First-principles data

An F atom (bonded to Si; accepting an H bond from O; one of 2 alike) of intact adsorbed SiF2 on α-Al2O3 (0001) (hydroxylated, bridging OH: 15.3 nm⁻²) (coverage 0.73 per nm²) was studied in r2SCAN on r2SCAN+rVV10 geometries, where its Bader charge of F (ground state) equals -0.87 e, its Bader charge of F (with the core hole, counting its charge) equals -0.05 e, its adsorbate's gain of Bader electrons with the core hole (which overstates the charge transfer) equals 0.14 and its range of the initial-state F 1s shifts over the like atoms (highest less lowest) equals 0.10 eV.

The complex formed by the fluorine interstitial and a hafnium substitutional on silicon in alpha-quartz SiO2 (charge -1, atom: F with 1 Hf at 2.00 Å and 3 O at 2.48 to 2.56 Å, part of the defect) was studied in DFT (r2SCAN), where its Bader charge of F (ground state) equals -0.77 e.

An F atom (in C4F5; bonded to C, and to Hf of the surface) of reacted hexafluorobutadiene (split into C4F5 (on Hf and O) and F (on Hf)) on bare m-HfO2(-111) surface (coverage 0.76 per nm²) was studied in r2SCAN on r2SCAN+rVV10 geometries (remark: other products may be lower), where its Bader charge of F (ground state) equals -0.66 e, its Bader charge of F (with the core hole, counting its charge) equals 0.02 e and its adsorbate's gain of Bader electrons with the core hole (which overstates the charge transfer) equals 0.13.